DFT results

1. Heusler Ru2TiSn: r²SCAN E_form -0.65 eV per atom
2. CsAuF6 (cesium hexafluoroaurate(V)) (R-3, #148): r2SCAN+rVV10 E_form -1.75 eV per atom